Calculated properties

compound; space group; system; method; maximum host-atom displacement [Å]
La₈SiSb₅; No. 82; neutral interstitial N (Nᵢ), 28 atoms/cell; r2SCAN; 0.492
AgAlSiTe₄; No. 82; neutral native Te interstitial (Teᵢ), 35 atoms/cell; r2SCAN; 1.152
PrC3O6H3; R3m; neutral F interstitial, 26-atom cell; PBEsol; 1.392
intermetallic LaYNi₄Ga₂; No. 187; neutral native Ga interstitial (Gaᵢ), 32 atoms/cell; r2SCAN; 2.657
tetragonal GeS₂; No. 122; neutral interstitial Xe (Xeᵢ), 30 atoms/cell; PBEsol; 0.948
magnesium rhodium aluminum silicide (Mg₃RhAl₃Si₂); No. 157; neutral interstitial B (Bᵢ), 54 atoms/cell; r2SCAN; 0.601
LaMnSbO₆; No. 149; neutral native Sb interstitial (Sbᵢ), 27 atoms/cell; PBEsol; 2.131
Sn₂GeSi₅; No. 156; neutral native Si interstitial (Siᵢ), 64 atoms/cell; r2SCAN; 1.978
Rb₂KOCl; No. 63; neutral missing Rb atom (VRb), 30 atoms/cell; r2SCAN; 0.345
vanadium nickel oxide (V₃NiO₈); No. 5; neutral interstitial H (Hᵢ), 24 atoms/cell; PBEsol; 0.413
YGa3; C2/m; neutral He interstitial, 36-atom cell; r2SCAN; 0.211
gold aluminum sulfide (AuAlS₂); No. 166; neutral interstitial Ar (Arᵢ), 64 atoms/cell; r2SCAN; 0.795
VOF; No. 92; neutral interstitial Li (Liᵢ), 24 atoms/cell; r2SCAN; 0.182
intermetallic Ag₇Cu; No. 225; neutral interstitial N (Nᵢ), 32 atoms/cell; r2SCAN; 0.384
CsZnAs; P-6m2; neutral As interstitial, 36-atom cell; r2SCAN; 1.188
LaCu4P3; P4/mmm; neutral O interstitial, 32-atom cell; r2SCAN; 0.575
lanthanum oxide (La₂O); No. 123; neutral interstitial H (Hᵢ), 24 atoms/cell; r2SCAN; 0.077
NaPdPS₄; No. 69; neutral native Pd interstitial (Pdᵢ), 28 atoms/cell; r2SCAN; 1.622
yttrium manganese nickel oxide (Y₂MnNiO₆); No. 12; neutral interstitial H (Hᵢ), 40 atoms/cell; r2SCAN; 0.136
intermetallic RuNiAl₁₂; No. 38; neutral interstitial H (Hᵢ), 28 atoms/cell; r2SCAN; 0.158
zirconium tantalum tungsten carbide (Zr₂Ta₃WC₆); No. 164; neutral interstitial O (Oᵢ), 36 atoms/cell; r2SCAN; 0.292
intermetallic AgIn₂; No. 225; neutral interstitial N (Nᵢ), 24 atoms/cell; r2SCAN; 0.517
lutetium bismuth oxide (LuBiO₄); No. 15; neutral interstitial He (Heᵢ), 24 atoms/cell; HSE06; 0.146
copper bismuth molybdenum oxide (CuBiMo₂O₈); No. 1; neutral native Bi interstitial (Biᵢ), 36 atoms/cell; r2SCAN; 1.897
zirconium tantalum sulfide (Zr₃TaS₈); No. 166; neutral interstitial C (Cᵢ), 24 atoms/cell; r2SCAN+D3(BJ); 1.057
rhodium iridium germanide (Rh₃IrGe₄); No. 6; neutral native Ir interstitial (Irᵢ), 32 atoms/cell; r2SCAN; 0.350
vanadium niobium oxide (VNbO₄); No. 51; neutral interstitial H (Hᵢ), 24 atoms/cell; r2SCAN; 0.332
silver thallium tin fluoride (AgTlSnF₆); No. 149; neutral interstitial Ar (Arᵢ), 27 atoms/cell; r2SCAN; 0.508
cerium iridium antimonide (CeIrSb); No. 62; neutral missing Ce atom (VCe), 24 atoms/cell; r2SCAN; 0.236
zirconium arsenide (Zr₇As₄); No. 2; neutral native As interstitial (Asᵢ), 44 atoms/cell; r2SCAN; 0.417
K2SnSe3; P-1; neutral Sn interstitial, 36-atom cell; HSE06; 1.733
LaInPo₂; No. 38; neutral interstitial Cu (Cuᵢ), 24 atoms/cell; r2SCAN; 0.138